Relaxed structures from a DFT study of the reaction Ta(CH3)3Cl2* → Ta(CH3)2Cl2* + CH3* on Si-terminated TaSi2(10-12) precovered with 6.5 CH3 per nm²

They can include metastable forms and reference structures, such as a clean host or a free molecule. Learned potentials proposed many of the starting structures, and made any amorphous part.

A slab (C10H30Si60Ta27), relaxed in rev-vdW-DF2 with the first 45 atoms held:
127
Lattice="14.3049 0 0 -4.6427 10.6756 0 0 0 27.5" pbc="T T F"
Si 10.787 1.638 6
Si 6.519 2.264 6.038
Si -0.298 5.197 6
Si 9.74 5.822 6.038
Si 2.923 8.755 6
Si -1.344 9.381 6.038
Si 13.721 0.529 6.488
Si 2.636 4.087 6.488
Si 5.857 7.646 6.488
Ta 8.317 0.564 6.88
Si 4.068 1.101 6.86
Ta 11.538 4.123 6.88
Si 7.289 4.66 6.86
Ta 0.454 7.681 6.88
Si 10.509 8.218 6.86
Ta 0.257 3.004 7.31
Ta 3.478 6.563 7.31
Ta 6.698 10.121 7.31
Ta 1.67 0.107 7.74
Ta 4.891 3.665 7.74
Ta 8.112 7.224 7.74
Si 9.069 3.049 7.759
Si -2.015 6.607 7.759
Si 1.205 10.166 7.759
Si 12.182 1.921 8.132
Si 1.098 5.48 8.132
Si 4.319 9.038 8.132
Si 6.761 2.045 8.581
Si 2.493 2.671 8.62
Si 9.981 5.604 8.581
Si 5.714 6.229 8.62
Si -1.103 9.162 8.581
Si 8.935 9.788 8.62
Si 9.695 0.936 9.069
Si -1.389 4.494 9.069
Si 1.831 8.053 9.069
Si 0.042 1.508 9.442
Si 3.263 5.067 9.442
Si 6.483 8.625 9.442
Ta 4.291 0.971 9.461
Ta 7.512 4.53 9.461
Ta 10.733 8.088 9.461
Ta 10.536 3.411 9.891
Ta -0.548 6.97 9.891
Ta 2.672 10.528 9.891
Ta 11.955 0.504 10.32
Si 5.069 3.446 10.306
Ta 0.877 4.074 10.309
Si 8.244 7.022 10.312
Ta 4.093 7.639 10.275
Si -2.806 10.582 10.316
Si 8.176 2.305 10.668
Si 11.404 5.896 10.677
Si 0.315 9.448 10.664
Si 12.784 3.124 11.158
Si 5.952 6.039 11.238
Si 4.933 10.214 11.191
Si 2.713 2.484 11.271
Si 1.679 6.615 11.275
Si 9.135 9.593 11.309
Si 8.894 4.966 11.636
Si 5.68 1.385 11.804
Si -2.232 8.514 11.796
Ta 0.302 1.48 11.96
Ta 3.535 4.973 11.983
Ta 6.706 8.513 12.025
Si 10.328 1.896 12.136
Si 2.491 9.028 12.149
Si -0.742 5.518 12.165
Ta 6.591 3.805 12.343
Ta 9.752 7.325 12.336
Ta 3.355 0.233 12.365
Ta 7.975 0.93 12.811
Ta 11.128 4.443 12.758
Si 4.374 7.297 12.847
Ta 0.041 8.062 12.755
Si 12.317 0.655 12.901
Si 0.911 3.943 13.001
Si 4.206 2.799 13.192
Si 7.446 6.176 13.259
Si -3.643 9.976 13.263
Si -2.264 6.725 13.625
Si 8.91 3.266 13.656
Si 1.012 10.319 13.665
Si 13.039 2.87 13.807
Si 4.428 9.409 13.778
H 7.173 8.999 14.173
Si 2.437 5.331 14.298
C 7.314 10.109 14.328
H 0.349 6.66 14.404
H 3.077 0.733 14.466
H 1.839 7.777 14.464
C 3.396 1.813 14.637
C 1.373 6.839 14.821
H 2.453 2.31 14.911
H 6.455 10.473 14.906
H 8.014 1.099 14.953
H 8.196 10.143 14.981
C 8.607 2.06 15.146
C -3.806 9.61 15.149
H 9.841 8.768 15.412
H 4.059 1.75 15.509
C -1.943 6.844 15.527
H -2.8 9.382 15.527
H 9.53 1.737 15.65
C 1.087 10.457 15.591
C -0.964 2.538 15.679
C 4.541 9.044 15.671
H -4.159 10.514 15.669
H -1.371 5.949 15.821
H 5.954 0.8 15.94
H -0.023 1.998 15.862
H 7.959 2.602 15.852
H 3.982 4.082 15.899
H 1.223 6.943 15.907
H -1.384 7.733 15.854
H 5.405 8.392 15.871
C 3.15 4.791 15.977
H 3.635 8.502 15.985
H 1.889 9.802 15.96
H 0.137 10.128 16.043
H 12.508 1.957 16.108
H -2.91 6.82 16.05
H -0.922 3.5 16.215
H 4.626 9.954 16.285
H 3.538 5.708 16.454
H 2.375 4.375 16.642
